G0W0@ωB97X-D3(BJ)//ωB97X-D3(BJ) gives gaseous Fe(acac) (name: (acetylacetonato)iron) (remark: not checked against measurements; a ground state's spin is unsure) an electron binding energy of occupied level 31, numbered downward from the highest with degenerate levels taken together of 19.5 eV, an electron binding energy of occupied level 32, numbered downward from the highest with degenerate levels taken together of 22.8 eV, an electron binding energy of occupied level 33, numbered downward from the highest with degenerate levels taken together of 24.1 eV, an electron binding energy of occupied level 34, numbered downward from the highest with degenerate levels taken together of 24.9 eV, an electron binding energy of occupied level 35, numbered downward from the highest with degenerate levels taken together of 31.7 eV and an electron binding energy of occupied level 36, numbered downward from the highest with degenerate levels taken together of 32.3 eV.